When Mg2LaCu9 intermetallic (P63/mmc, #194) is calculated with MACE-MPA-0 (machine-learned potential), the volume per atom is 15 Å³/atom.